Simulation summary

| compound | system | method | remark | adsorption energy (negative values indicate binding) [eV] | shift in adsorption energy vs. the clean surface (positive if weaker) [eV] |
|---|---|---|---|---|---|
| CH₃OH(ads) on F-precovered Ru(0001) with an F areal density of 11.8 × 10^14 cm⁻² | A = 1.02 nm² | optB88-vdW//rev-vdW-DF2 | the same calculation in rev-vdW-DF2 missed its lab check on clean surfaces | -1.49 | -0.70 |